Calculations on orthorhombic BS3Tb (Pna21) with DFT-PBE yield an E_f of -1.23 eV/atom.

With r²SCAN+U, we obtain for NiMnVO5 (C2/c) an E_f of -1.97 eV/atom.

With DFT-PBE, we obtain for monoclinic F13Hf2Rb2Tl3 (C2/m) an E_f of -3.03 eV/atom.

Calculations on rhombohedral F6MnPt (R-3) with DFT-PBE yield an E_f of -1.79 eV/atom.

With DFT-r2SCAN, we obtain for orthorhombic Ca2InLi (Cmcm) an E_f of -0.34 eV/atom.

As measured, Sr2Fe2O5 (Ima2) has a formation enthalpy of -509.6 kcal/mol (298 K). Calculations on Sr2Fe2O5 (I4/mmm) with r²SCAN+U yield an E_f of -1.60 eV/atom.

Calculations on tetragonal Co2Si3 (P-4c2) with DFT (LDA) yield an E_f of -0.46 eV/atom.

Calculations on VSb2 (I4/mcm) with DFT-PBEsol yield an E_f of -0.13 eV/atom.

Calculations on Li2CdI4 (I-42m) with HSEsol yield an E_f of -1.07 eV/atom.

With DFT-r2SCAN, we obtain for BaMg4Si3 (P4/mmm) an E_f of -0.34 eV/atom.

With r²SCAN+rVV10, we obtain for FeTa2Se6 (P-31m) an E_f of -0.71 eV/atom.

With DFT-r2SCAN, we obtain for tetragonal Ga4Hf5Ta (P4/m) an E_f of -0.50 eV/atom.

With DFT-r2SCAN, we obtain for Mn3Al5 (I4/mmm) an E_f of -0.28 eV/atom.

Calculations on LaIrO3 (Cmcm) with DFT-r2SCAN yield an E_f of -2.21 eV/atom.

With DFT-r2SCAN, we obtain for monoclinic Ca2O6ReTc (P21/c) an E_f of -2.38 eV/atom.

Calculations on HfTiAl (P63/mmc) with DFT-r2SCAN yield an E_f of -0.34 eV/atom.